When monoclinic Ag1 Cu1 In1 Sn1 in #6 ((001) plane strained biaxially by +2.4%) is calculated with PBEsol, the lattice constant a is 5.571 Å, the lattice constant b is 4.296 Å, the lattice constant c is 6.478 Å, the density is 8.675 g/cm³, the mean distance to the nearest neighbour is 2.722 Å and the shortest distance from In to its first shell of neighbours is 2.677 Å. When hexagonal Se3 Sr1 Zr1 in #194 is calculated with r2SCAN, the lattice constant a is 7.093 Å, the lattice constant c is 6.408 Å, the density is 4.945 g/cm³, the mean distance to the nearest neighbour is 2.850 Å, the shortest distance from Zr to its first shell of neighbours is 2.676 Å and the longest distance from Zr to its first shell of neighbours is 2.676 Å.